Ba2NbSnO6 (P4/mmm, No. 123)
functional: SevenNet-l3i5 (machine-learned potential)
formation enthalpy: -2.47 eV/atom

TaCrC2 (P-6m2)
functional: PBE
formation enthalpy: -0.12 eV/atom

Eu3Ni6Ga2 (Im-3m, No. 229)
functional: PBE+U
formation enthalpy: -0.26 eV/atom

Ca3TiCBi2 (P-6m2, No. 187)
functional: PBE
formation enthalpy: -0.26 eV/atom

Ca3P4 (Fdd2, No. 43)
functional: r2SCAN
formation enthalpy: -1.12 eV/atom

CSi9 (I-4, No. 82)
functional: PBE
formation enthalpy: 0.06 eV/atom

Ba3TaTi2O9 (P4/mmm, No. 123)
functional: LAK
remark: doubtful: it includes the strain energy of another functional's geometry
formation enthalpy: -3.41 eV/atom

SnMoSe4 (P2_1/m, No. 11)
functional: PBE+D3(BJ)
formation enthalpy: -0.35 eV/atom

GeV4C4Sn (P3m1)
functional: AM05
remark: doubtful: it includes the strain energy of another functional's geometry
formation enthalpy: 0.28 eV/atom

ordered Ta0.5Nb0.5C (P-6m2, No. 187)
functional: rSCAN
remark: doubtful: it includes the strain energy of another functional's geometry
formation enthalpy: -0.29 eV/atom

AlTaO4 (P2/c, No. 13)
functional: PBE
formation enthalpy: -2.93 eV/atom

NaLaSn2O6 (Fm-3m, No. 225)
functional: revPBE
remark: doubtful: it includes the strain energy of another functional's geometry
formation enthalpy: -1.78 eV/atom

LuTaO4 (P-4m2, No. 115)
functional: r2SCAN
remark: doubtful: it includes the strain energy of another functional's geometry
formation enthalpy: -3.45 eV/atom

Fe2Pt3Pd3 (P4mm)
functional: PBEsol
formation enthalpy: -0.13 eV/atom

Sr3Mo2CoO9 (Cmcm)
functional: PBE+U
formation enthalpy: -2.50 eV/atom

LuNi5Sn (Pnma)
functional: PBE
formation enthalpy: -0.38 eV/atom